Simulation summary

[DFT-PBEsol] Os4CdB4Pb (space group Cmmm): average DOS within approximately ±0.2 eV of the Fermi level = 0.537 states/eV per atom
[DFT-PBE] In2PCl (space group R-3m, rhombohedral): average DOS within approximately ±0.2 eV of the Fermi level = 0.376 states/eV per atom
[DFT-PBE] A15 Nb3Os (space group Pm-3n), -1% uniaxial strain along [001]: average DOS within approximately ±0.2 eV of the Fermi level = 0.670 states/eV per atom, strain energy per atom = 2.201 meV atom⁻¹, uniaxial tensile stress (negative in compression) = -3.763 GPa
[DFT-r2SCAN] RuCrCN (space group P63mc, hexagonal), at 7.5 GPa: average DOS within approximately ±0.2 eV of the Fermi level = 0.645 states/eV per atom